Q: What does hybrid DFT (HSE06) give for a vacant O site in rutile germanium dioxide (μ$_{tot}$(q = +1) = 1 μB, μ$_{tot}$(q = 0) = 0 μB) (remark: one charge is never the lowest (negative U); such values missed their lab check)?
A: The emission width at 0 K (hole capture at charge 0) is 0.62 eV.

Task: estimate the hybrid DFT (HSE06) result for Al on Si's site next to Si on N's site in β-Si3N4 in P63/m (in its lowest form at each charge) (remark: the pair may not be bound; not checked against measurements).
Answer: relaxation volume (charge -2, Fermi level at the valence band top) 14.9 Å³, relaxation volume (charge -2, Fermi level at the conduction band bottom) 10.5 Å³, slope of the formation energy with tensile biaxial strain in the (001) plane (charge -2, Fermi level at the valence band top) -240 meV/%, slope of the formation energy with tensile strain under uniaxial stress along [100] (charge -2, Fermi level at the valence band top, minimum over orientations) -170 meV/% and slope of the formation energy with tensile strain under uniaxial stress along [100] (charge -2, Fermi level at the valence band top, maximum over orientations) 31 meV/%

Task: estimate the r2SCAN+rVV10//rev-vdW-DF2 result for the reaction Ni(CO)4* → Ni(CO)3* + CO* on Si-terminated NiSi2(111) precovered with 5.2 I per nm² (1.15 nm² cell) (remark: the same calculation in rev-vdW-DF2 missed its lab check on clean surfaces' barriers; only an estimate, as no saddle converged).
Answer: activation barrier from the adsorbed reactant 0.67 eV and energy of the transition state relative to the gas-phase reactant 0.23 eV

Task: estimate the r2SCAN ΔSCF on r2SCAN+rVV10 geometries result for a Cl atom (in Cl3Zr; bonded to Zr, and to Ga of the surface; one of 2 alike) of reacted ZrCl4 (split into Cl3Zr (on Ga and O) and Cl (on Ga)) on bare (010) β-Ga$_2$O$_3$ (surface concentration Γ = 0.73 nm⁻²) (remark: its lab check passed, but had no case like this; the surface is metastable, as it has a lower form; other products may be lower).
Answer: core-level Cl 2p3/2 binding energy (from the vacuum level of the adsorbate-free surface, calibrated to one measured line) 204.67 eV

Q: What does HSE06-D3(BJ)//r2SCAN+rVV10 with a ωB97M-V cluster correction give for the reaction O-H* + O-In(OH)2* → (O)2In(OH)* + H2O (condensation; following O-H* + InMe3 → O-InMe2* + CH4 and then O-InMe2* + H2O → O-InMe(OH)* + CH4 and then O-InMe(OH)* + H2O → O-In(OH)2* + CH4; the grafted In is bonded to one O and one OH of the surface) on a-SiO$_2$ at a surface coverage of 4.1 OH/nm² (calculated in a cell of 1.45 square nanometers) (remark: not checked against measurements; one patch of a glass that a learned potential made)?
A: The reaction energy (to the separated products) is 0.96 eV, the reaction energy (to the adsorbed products, before desorption) is 0.09 eV and the desorption energy of the gaseous product is 0.88 eV.

Q: What does hybrid DFT (HSE06) give for a Nb-on-Hf substitution in m-hafnium oxide (charge 0, spin 1/2, about C1 symmetry, nucleus: O with 1 Nb at 2.04 Å and 2 Hf at 2.04 to 2.14 Å, 2.04 Å from the atom with the most spin)?
A: The isotropic ¹⁷O hyperfine coupling a is 2.46 MHz, the axial ¹⁷O hyperfine coupling b (A∥ = a + 2b) is -4.00 MHz, the quadrupole coupling eQVzz/h of ¹⁷O is -1.49 MHz, the field-gradient asymmetry η is 0.89, the net spin on the atom (in its Voronoi cell) is 0.033 electrons and the net p spin on the atom (in its PAW sphere) is 0.006 electrons.

Q: What does HSE06 ΔSCF on r2SCAN geometries give for a Zn atom (neighbours O at 1.97, 2.00, 2.08, 2.12 and 2.19 Å; nearest metal Zn at 2.91 Å) in amorphous In-Zn mixed oxide with a molar In-to-Zn ratio of 2:1 (pristine structure from quench run 5) (remark: not checked against measurements; a learned potential made the glass)?
A: The core-level Zn 2p binding-energy shift (relative to its element's mean in the defect-free film) is 0.15 eV.

Q: What does rev-vdW-DF2 give for Ru(chd)(CO)3 adsorbed on Ru(10-15) precovered with 5.9 CO per nm² (1.69 nm² cell, chd: 1,3-cyclohexadiene)?
A: The shortest bond from adsorbate Ru to surface Ru is 2.71 Å, the shortest bond from adsorbate C to surface Ru is 2.01 Å, the shortest bond from adsorbate O to surface Ru is 2.21 Å, the longest Ru-C bond length within the adsorbate is 2.30 Å, the longest C-C bond length within the adsorbate is 1.53 Å and the longest C-O bond length within the adsorbate is 1.30 Å.

Q: What does r2SCAN+rVV10 give for a vacuum-separated HfO$_2$ (001) slab containing 6 cation layers and constructed from the monoclinic structure (space group P21/c) (2×1 cell, bare, 1 Ba and 1 V_O per 53 Å² cell with Ba substituted for Hf, dopants in the outermost cation layer) (remark: this method missed its lab check; includes a lasting rearrangement of the host)?
A: The segregation energy from the film's middle (negative if favorable) is -4.175 eV per Ba.

Task: estimate the HSE06-D3(BJ)//r2SCAN+rVV10 result for the reaction Al(NMe2)2* + F* + Ga(NMe2)3(g) → Al(NMe2)3* + GaF(NMe2)2(g) at a top Al atom (originally bonded to 6 F) on sixfold-coordinated site on the α-AlF$_3$ (01$\bar{1}$2) surface (simulation cell with a 1.92 nm² cross-section parallel to the surface) (remark: not checked against measurements; a state may be metastable).
Answer: reaction energy of the ligand's uptake 0.32 eV

Task: estimate the DD-PBE0 on HSE06 geometries result for a C-on-B substitution complexed with a Be-on-B substitution in h-boron nitride (at the measured lattice, charge -1, spin 1/2, about Cs symmetry, nucleus: N with 1 C at 1.42 Å and 2 B at 1.44 to 1.48 Å, 1.42 Å from the atom with the most spin).
Answer: isotropic ¹⁴N hyperfine coupling a -8.16 MHz, axial ¹⁴N hyperfine coupling b (A∥ = a + 2b) 0.56 MHz, quadrupole coupling eQVzz/h of ¹⁴N 2.32 MHz and net spin on the atom (in its Voronoi cell) 0.014 electrons

Q: What does r2SCAN+rVV10//rev-vdW-DF2 give for the surface reaction Rh(CH$_2$CHCH$_2$)$_3$_ads → Rh(CH$_2$CHCH$_2$)$_2$(CH$_2$CHCH)_ads + H_ads on Rh(211) with 11.2 × 10¹⁴ cm⁻² of preadsorbed H (1.78 nm² of surface per periodic cell) (remark: the same calculation in rev-vdW-DF2 missed its lab check on clean surfaces' barriers; any barrier to entering the layer is left out; only an estimate, as no saddle converged; the slab's lower magnetic state isn't used)?
A: The energy of the transition state relative to the gas-phase reactant is -2.96 eV.